compound; space group; system; method; result
tetragonal Mn₂LaSi₂; #139; non-spin-polarized; r2SCAN; "density ρ 6.03 g/cm3; cohesive energy 4.21 eV per atom; DOS at EF 1.333 per eV per atom"
orthorhombic Mg₁₆SbS₁₅; #42; -; r²SCANh; computed band gap 1.2 eV
ZnAlPS; R3m; As on S's site; the study of a defect (r²SCAN, against HSE06's band edges, with one trapped carrier's self-interaction removed); defect formation energy for a midgap Fermi level, minimized over the allowed atomic chemical potentials 0.31 eV
orthorhombic Au₄Ag₃ (015); #71; -; r2SCAN; work function 4.8 eV